formula  space group  method  mh* (harmonic average over directions) [m_e]
InSbSe  Cm  rev-vdW-DF2  0.455